When the neutral Ga vacancy (3-fold site) in monoclinic Sr₅Ga₉ in C2/m (supercell size: 42 atoms, chemical potential limit: Sr-rich) is calculated with DFT (PBEsol), the formation enthalpy is 0.95 eV. When Mn substituting for Cr in Cr2GaC MAX phase in P63/mmc (1 in 16) is calculated with TM (remark: doubtful), the mean density of states in a window of roughly ±0.4 eV centred on E_F is 0.733 states/eV per atom, the spin polarization near E_F is 8.64 %, the M_tot per cell is 1.794 μ_B and the maximum local spin moment is 2.016 μ_B. When Mo-site Ta (site 3 of 3) in tetragonal Mo₅B₂P in I4/mcm (10% Ta substitution) is calculated with DFT (r2SCAN), the a is 5.994 Å, the lattice parameter c is 11.12 Å, the doped-site bond distance d_avg, averaged over the 9 nearest neighbours is 2.608 Å and the per-atom volume change ΔV/V_0 is 0.957 %. We ran HSE12 on a sheet of rhombohedral Ti₃VTe₈ in R3̄m (2 monolayers) and found that its net magnetization is 0.15 μB per atom.